First-principles data

crystal  case  theory  remark  result
Mg_5 on bare β-Mo2N-type tetragonal W2N(001)  energetically best mounded or standing shape  DFT (PBEsol)  the surface is metastable, as it has a lower form  shortest Mg-Mg distance in the cluster 3.08 angstrom; shortest bond length to surface N 2.16 angstrom; Σq_Bader over the cluster atoms 4.05 e; ms of the cluster (Hirshfeld, net) 0.0 μ_B; binding energy of the cluster to the surface, relative to the free cluster in the same frozen geometry (positive if bound) 8.69 eV
2-atom Mg cluster on bare Ta-terminated θ-TaN(0001)  lowest in energy among the flat-lying isomers  DFT (PBEsol)  -  shortest Mg-Mg distance in the cluster 3.30 angstrom; shortest bond length to surface Ta 2.82 angstrom; Σq_Bader over the cluster atoms 1.88 e; ms of the cluster (Hirshfeld, net) 0.0 μ_B; binding energy of the cluster to the surface, relative to the free cluster in the same frozen geometry (positive if bound) 4.51 eV
6-atom Mg cluster on the hydroxylated m-HfO2 (-111) surface, with terminal and bridging OH coverages of 2.3 and 2.3 nm⁻²  energetically best mounded or standing shape  r2SCAN+rVV10  the program warned about an electronic state  shortest Mg-Mg distance in the cluster 2.91 angstrom; shortest bond length to surface O 1.98 angstrom; ms of the cluster (Hirshfeld, net) 1.0 μ_B; binding energy of the cluster to the surface, relative to the free cluster in the same frozen geometry (positive if bound) 5.62 eV